RbCsPtC2 (P3m1) was studied in DFT-HSE06, where its formation energy equals -0.13 eV per atom.

tetragonal ScRuZn₂ (I4/mmm) was studied in rev-vdW-DF2, where its formation energy equals -0.40 eV per atom.

When BaCl2 (C23, Pnma) is measured, the formation enthalpy is -859.8 kJ/mol, or -2.97 eV/atom (298 K). Within DFT (LDA), BaCl2 (P-62m) (remark: doubtful: it includes the strain energy of another functional's geometry) is found to have a formation energy of -2.78 eV per atom.

Within optPBE-vdW, monoclinic InGaAlSbP₄ (Pm) is found to have a formation energy of -0.17 eV per atom.

Within SCAN, trigonal MgHg₃Te₄ (P3m1) (remark: doubtful: it includes the strain energy of another functional's geometry) is found to have a formation energy of -0.36 eV per atom.

TlAlS2 (I-4m2) was studied in DFT-PBEsol, where its formation energy equals -0.82 eV per atom.

tetragonal TaW₄ (I4/mmm) was studied in rev-vdW-DF2, where its formation energy equals -0.08 eV per atom.

Within LAK, orthorhombic HfGe₂ (Fddd) (remark: doubtful: it includes the strain energy of another functional's geometry) is found to have a formation energy of -0.30 eV per atom.

Within PET-OMat-S (machine-learned potential), tetragonal MgTaIr₂ (I4/mmm) is found to have a formation energy of -0.60 eV per atom.

Within DFT (LDA), rhombohedral Li₄SrAs₂ (R3̄m) is found to have a formation energy of -0.95 eV per atom.

Within WC, Cu3Si2 (C2/m) (remark: doubtful: it includes the strain energy of another functional's geometry) is found to have a formation energy of 0.01 eV per atom.

orthorhombic KLi₂F₃ (Immm) was studied in MS1, where its formation energy equals -2.89 eV per atom.

monoclinic K₂ThSnSe₄ (P2/m) was studied in r2SCAN+D3(BJ)-ATM (remark: doubtful: it includes the strain energy of another functional's geometry), where its formation energy equals -1.50 eV per atom.

orthorhombic BaSrCdP₂ (Cmc2₁) was studied in mBEEF (remark: doubtful: it includes the strain energy of another functional's geometry), where its formation energy equals -1.06 eV per atom.

orthorhombic Sr₃CaS₄ (Cmmm) was studied in DFT (LDA), where its formation energy equals -2.31 eV per atom.

Within DFT-r2SCAN, trigonal In₂GaAlP₄ (P3m1) is found to have a formation energy of -0.46 eV per atom.

orthorhombic Cu₂PbTe₃ (Imm2) was studied in r2SCAN+SOC, where its formation energy equals -0.13 eV per atom.

orthorhombic BaCaZnSb₂ (Cmc2₁) was studied in DFT-PBEsol, where its formation energy equals -0.88 eV per atom.

Ti2Pt2Pd2InAl (P-4m2) was studied in DFT (LDA) (remark: doubtful: it includes the strain energy of another functional's geometry), where its formation energy equals -0.79 eV per atom.

tetragonal ScAgTe₂ (P4̄2₁m) was studied in PET-OMAD-S (machine-learned potential), where its formation energy equals -0.79 eV per atom.

Measurements on NaBF4 (Cmcm) find a formation enthalpy of -1844.7 kJ/mol (298 K). ferruccite (NaBF₄) was studied in DFT-HSE06, where its formation energy equals -3.10 eV per atom.

trigonal Pb₂NH (P3̄m1) was studied in RPA@r2SCAN, where its formation energy equals 0.62 eV per atom.

V2Mo (I4/mmm) was studied in r2SCAN+SOC, where its formation energy equals -0.09 eV per atom.

tetragonal ZnCdSe₂ (P4̄m2) was studied in vdW-DF-C09, where its formation energy equals -0.55 eV per atom.

Within DFT-PBEsol, monoclinic Y₃LuGa₂B₂ (Cm) is found to have a formation energy of -0.36 eV per atom.

Within WC, hexagonal AlPdGa (P6̄m2) is found to have a formation energy of -0.36 eV per atom.

tetragonal TaSi₅Mo₂Ru₄ (I4/mmm) was studied in PET-OMAD-S (machine-learned potential), where its formation energy equals -0.54 eV per atom.

Within MACE-MPA-0 (machine-learned potential), rhombohedral Al₂AsSb (R3m) is found to have a formation energy of -0.29 eV per atom.

tetragonal ZnSc₂ZrN₄ (I4̄) was studied in WC (remark: doubtful: it includes the strain energy of another functional's geometry), where its formation energy equals -1.33 eV per atom.

Within DFT-r2SCAN, tetragonal MgCdGe₂As₄ (I4̄) is found to have a formation energy of -0.26 eV per atom.

monoclinic GaAl₃N₂P₂ (Pm) was studied in DFT (LDA), where its formation energy equals -0.85 eV per atom.

Within DFT-r2SCAN, tetragonal SrHfPd₂ (P4/mmm) is found to have a formation energy of -0.63 eV per atom.